- InSb3 (space group P4/nmm): r2SCAN+rVV10 average atomic basin volume of indium from Bader analysis 24.3 Å³, average atomic basin volume of antimony from Bader analysis 31.1 Å³